Simulation summary

Crystal  Symmetry  Case  Method  Remark  Formation energy with Fermi level at valence band top (charge 0) [eV]  Formation energy with Fermi level at valence band top (charge -1) [eV]  Formation energy with Fermi level at valence band top (charge -2) [eV]
Ag5(PO4)Se  P4/nmm  interstitial O, in the growth that favours it most  r2SCAN with HSE06 band edges  further charges may be stable  1.60  3.07  4.40